First-principles data

r2SCAN gives BaCa2In2Mg2 (R-3m, rhombohedral) a ΔHf of -0.4 eV/atom. r2SCAN gives Ce3V2N6 (I4/mmm) a ΔHf of -1.6 eV/atom. r2SCAN gives AgO6Pb2Pu (R3, rhombohedral) a ΔHf of -1.6 eV/atom. r2SCAN+rVV10 predicts that Te (R-3, rhombohedral) has a ΔHf of 0.0 eV/atom. Experiment gives Te (amorphous) a formation enthalpy of 2.7 kcal/mol (298 K). r2SCAN gives BaGa3Pt5 (Cmcm, orthorhombic) a ΔHf of -0.8 eV/atom. r2SCAN+U gives Sr3FeScO6 (R-3c) a ΔHf of -3.0 eV/atom. r2SCAN gives F8NaPu2 (P-1, triclinic) a ΔHf of -3.9 eV/atom. r2SCAN gives CeO8Pa3 (R-3m, rhombohedral) a ΔHf of -3.9 eV/atom. r2SCAN gives Ru3Zr7 (P63mc, hexagonal) a ΔHf of -0.3 eV/atom. r2SCAN gives LaNb2Os2 (I4/mmm, tetragonal) a ΔHf of -0.3 eV/atom. r2SCAN gives AgCY3 (Pnma, orthorhombic) a ΔHf of -0.4 eV/atom. r2SCAN gives Cu3PSe4 (P-43m, cubic) a ΔHf of -0.2 eV/atom. r2SCAN predicts that MoSnV4 (Cmmm, orthorhombic) has a ΔHf of 0.0 eV/atom. r2SCAN gives CuSe2Y (P-421m, tetragonal) a ΔHf of -1.4 eV/atom. r2SCAN predicts that FeRh5Pt6 (Immm) has a ΔHf of -0.1 eV/atom. r2SCAN+rVV10 gives BTa4Te4 (Pbam, orthorhombic) a ΔHf of -0.5 eV/atom.